Computed values

At the r2SCAN level, an O atom (bonded to 1 In, 1 Ga and 1 Zn; 3.45 Å from the defect) at an O vacancy (charge 0; the missing O was bonded to 1 In, 1 Ga and 2 Zn; nearest metals Zn at 2.1 Å, Ga at 2.2 Å, In at 2.3 Å, Zn at 2.4 Å and Zn at 3.0 Å) in amorphous InGaZnO4 of low density (4.75 g/cm³) (remark: such values missed their lab check; a learned potential made the glass) shows a ¹⁷O QCC (C_Q) of 2.89 MHz and an asymmetry parameter η of the electric field gradient tensor of 0.89.